Calculated properties

amorphous indium zinc oxide with an atomic In:Zn ratio of 1:5, O atom (of a hydroxyl; neighbours Zn at 2.00 Å (which has 3 O), Zn at 2.03 Å (4 O), Zn at 2.08 Å (5 O); H at 1.008 Å; 1.01 Å from the defect) at interstitial H (charge -1; as a hydroxyl; nearest metals Zn at 2.3 Å, Zn at 2.3 Å, Zn at 2.6 Å, Zn at 2.7 Å and Zn at 2.9 Å)
functional: LAK on r2SCAN geometries
remark: such values missed their lab check; a learned potential made the glass; it may ionize in a larger cell; metals trap two of the electrons, and in HSE06 such forms are almost never as stable as charge +1
C_Q(¹⁷O): -4.70 MHz
EFG asymmetry parameter η: 0.43

Zr2Al3 (space group Fdd2)
functional: rev-vdW-DF2
remark: not checked against measurements
ΔGf(200 °C), harmonic approximation: -0.495 eV/atom
ΔGf(300 °C), harmonic approximation: -0.489 eV/atom
ΔGf(400 °C), harmonic approximation: -0.483 eV/atom

GeH4 adsorbed on hydroxylated monoclinic HfO2(-111), with 2.3 terminal OH and 2.3 bridging OH per nm², coverage 0.76 per nm², intact
functional: ωB97M-V//r2SCAN+rVV10
remark: not checked against measurements
E_ads (negative for stable adsorption): -0.50 eV

amorphous SiO2 with 4.1 OH per nm², etch step (*O)2SiCl2 + HCl(g) → (*O)SiCl3 + *OH (HCl breaking the Si-O back bond; once the site has reacted with 1 HCl), at the Si that starts bonded to O at 1.60, O at 1.61, Cl at 2.03 and Cl at 2.04 Å, whose 1.61 Å bond breaks, 1.45 nm² cell
functional: HSE06-D3(BJ)//r2SCAN+rVV10 with a CCSD(T) cluster correction
remark: not checked against measurements; one patch of a glass that a learned potential made; one site of one small amorphous model; the surface is metastable, as it has a lower form
energy of adsorption before reaction (negative = favourable): -0.41 eV
product energy relative to the separated reactants: 0.00 eV

the reaction CH3CO* + O* → CH2CO* + OH* on Ir(211)
functional: optB88-vdW//rev-vdW-DF2
remark: not checked against measurements
ΔEr (each adsorbed species calculated separately): 0.37 eV

Ba-doped polar orthorhombic Hf0.5Zr0.5O2 (Pca2₁) with Ba on 3.12% of cation sites and charge-compensating vacancies on 1.56% of O sites, 0 GPa, one Zr16Hf15BaO63 quasirandom supercell, spatially uniform +P to −P switching, tetragonal pathway
functional: r2SCAN+rVV10
remark: this method missed its lab check; real films switch at far lower fields
Ec,int from the path's maximum slope, forward direction: 12.2 MV/cm
homogeneous-switching coercive field from the path's steepest slope, backward: 5.3 MV/cm

Ta (tantalum) (space group Im-3m), under uniaxial tension along [111], all other stress components relaxed
functional: DFT-r2SCAN
remark: the structure may change to another form before the highest stress; past the first instability in r2SCAN
σ_true at 37.5% tensile strain: 30.3 GPa
σ_true at 40% tensile strain: 30.0 GPa
σ_true at 42.5% tensile strain: 28.4 GPa

interstitial Cr inside the layer in free-standing monolayer 2H-MoS2
functional: rev-vdW-DF2
remark: the same atoms are lower as another defect; its spin or shape changed in this method; such values missed their lab check
donor level (1+/0) above Ev: 0.19 eV
donor level (1+/0) below Ec: 1.54 eV
charge-state transition energy E(+1/0) on the absolute vacuum scale: -5.97 eV
acceptor level (0/1-) above Ev: 1.73 eV
acceptor level (0/1-) below Ec: 0.00 eV
charge-state transition energy E(0/-1) on the absolute vacuum scale: -4.43 eV

F_i in a-Ga-Zn-O (Ga:Zn = 5:1), fluoride site in the -1 state, F–cation distances 1.96 Å (Ga) and 2.04 Å (Zn), EF at the CB edge, ref. ½F2
functional: HISS
remark: a learned potential made the glass; not checked against measurements; one site in one model
formation energy of the defect in the -1 charge state: -4.30 eV

non-crystalline AlOF, reaction Al* + 3 F* + 3 Ga(NMe2)3(g) → Al vacancy + Al(NMe2)3(g) + 3 GaF(NMe2)2(g) at a top Al atom (originally bonded to 4 F and 2 O), rebuilt surface geometry, in-plane cell area 1.39 nm²
functional: HSE06-D3(BJ)//r2SCAN+rVV10
remark: r2SCAN+rVV10 missed its lab check on which materials etch; one site of one small amorphous model
overall reaction energy per removed atom: 6.21 eV

gas-phase reaction Al(CH3CH(CH3)O)I2 → AlI2 + CH3CH(CH3)O
functional: rev-vdW-DF2//PBE0-D3(BJ)
remark: not checked against measurements
298 K enthalpy of reaction: 430.2 kJ/mol

gaseous ZrCl4(CO)⁻, doublet, anion of: carbonyltetrachlorozirconium
functional: ωB97X-D3(BJ)
largest angle subtended at Zr by two Cl atoms: 143 deg

hydroxylated wurtzite ZnO(0001) (5.6 bridging OH/nm²), Cl atom (in AlCl2; bonded to Al, and to Zn of the surface) of the adsorbed product of the step O-H* + AlCl3 → O-AlCl2* + HCl, surface concentration Γ = 0.92 nm⁻²
functional: r2SCAN+rVV10
remark: the slab has an unscreened polarization field; the product may have lower forms
r(Cl-Al): 2.28 Å
d(Cl–Zn_surf): 2.47 Å
vertical position with respect to the top non-H surface atom prior to adsorption: 1.0 Å

Si dangling bond (three Si back bonds) near the interface of HfO2/SiO2/Si(001), 0.6 Å into the Si from interface 4, the lower (001) face of Si against SiO2, total charge 0, reaction: Si• + H2 → Si-H + H
functional: r2SCAN+rVV10
remark: one path at one site in one model; the released atom ends up bonded, not free; an end point may not be fully relaxed; the same calculation in HSE06 missed its lab check
formation energy of the initial state from the neutral dangling bond and gas-phase H2: 0.18 eV
reaction energy referenced to isolated reactants, with the products fully separated: 1.31 eV

bond cleavage in Mo(PF3)5* yielding Mo(PF3)4* and PF3* on a hexagonal MoSi2(10-11) surface terminated by Si atoms
functional: rev-vdW-DF2
d(Mo–P) at the transition state for the bond being cleaved: 3.57 Å
magnitude of the imaginary frequency at the transition state in the rigid-slab approximation: 46 cm^-1
total net Bader charge of the adsorbed species in the TS geometry: -0.18 e
ΔZPE‡ (forward): -0.04 eV

amorphous InGaZnO4 with 6.9 OH per nm², reaction [C4H9S]* + HfCl4 → Cl* + [C4H9S]HfCl3 at a full inhibitor layer of butanethiol (bound by BuSH + OH* → C4H9S* + H2O; 5.2 per nm²), 1.16 nm² cell
functional: HSE06-D3(BJ)//r2SCAN+rVV10
remark: not checked against measurements; one patch of a glass that a learned potential made; the separated products may be too high; the slab has a lower form
reaction energy from the separated reactants to the separated products: 0.41 eV

Sn(CH3)4 + SiH4 → Sn(SiH3)(CH3)3 + CH4 (silylation, gas phase)
functional: CCSD(T)//ωB97X-D3(BJ)
remark: not checked against measurements; its basis overbinds saddles with such heavy atoms, so the barrier is probably too low
enthalpy barrier at 298 K with respect to the free reactants on the singlet potential energy surface: 278.2 kJ/mol

Mo (space group Im-3m), adsorbed atomic F on the (110) surface, unreconstructed, with the step along [1-11], on the vicinal (5 4 -1) surface with terraces 11.5 Å wide, one F per 8.1 Å of step, with F in the terrace's middle, bonded to 3 Mo of the terrace
functional: DFT-PBEsol
remark: converged only to about 0.04 eV
change in work function (Φ − Φ_clean): -0.02 eV

the reactant complex of the gas-phase oxidative addition RhCp + SiH2Cl2 → RhH(SiHCl2)Cp, triplet
functional: ωB97X-D3(BJ)
sum of atomic spin populations over the first reactant: 1.85

non-crystalline In–Ga–Zn oxide with [In]:[Ga]:[Zn] = 2:1:1, In atom (bonded to 6 O; 2.84 Å from the defect) at interstitial H (charge +1; as a hydroxyl; nearest metals In at 2.6 Å, Ga at 2.6 Å, In at 2.7 Å, Ga at 2.8 Å and In at 2.8 Å)
functional: HSE06 on r2SCAN geometries
remark: such values missed their lab check, which had only other elements; a learned potential made the glass
¹¹⁵In C_Q: 164 MHz

the transition state of the gas-phase reaction Mo(MeCp)(CO)2(NO) + SiH(NH2)3 → MoH(CO)2(NO) + Si(NH2)3(cyclo[C(CH3)CHCHCHCH]), singlet path; second reactant: a molecular model of a hydride on nitride; surface modeled: silicon nitride
functional: ωB97X-D3(BJ)
remark: another of the model's groups binds in the highest saddle, which may lie too low
magnitude of ν_imag: 173 cm^-1
Mo–Si bond length (additional bond between the reactants): 2.77 Å
Mayer bond order (MBO) of the additional Mo–Si bond linking the reactants: 0.28
Mo–N bond length (additional bond between the reactants): 2.25 Å
Mayer bond order (MBO) of the additional Mo–N bond linking the reactants: 0.40
Hirshfeld charge of the first reactant fragment: -0.04 e

fluorinated bixbyite Y2O3(111), with 9.3 F per nm², surface O atom (bonded to 3 Y; 0.3 Å below the surface's top heavy atom)
functional: r2SCAN on r2SCAN+rVV10 geometries
remark: one of several forms of this termination
ground-state QTAIM charge of O: -1.42 e
O Bader charge (core-hole state, incl. hole charge): -0.83 e

gas-phase dissociation CoCp(OH2)⁻ (rearranged) → Co(OH2)⁻ (as loosely held pieces) + Cp
functional: ωB97M-V//ωB97X-D3(BJ)
remark: not checked against measurements
D(0 K): 3.84 eV

the gas-phase reaction BMe2(OH) → BMe2 + OH
functional: ωB97M-V//PBE0-D3(BJ)
remark: not checked against measurements
BDE at 298 K: 626.6 kJ/mol
ΔG_rxn at 298 K and 1 bar: 578 kJ/mol
ΔG_rxn at 500 K and 1 bar: 544 kJ/mol
ΔG_rxn at 700 K and 1 bar: 509 kJ/mol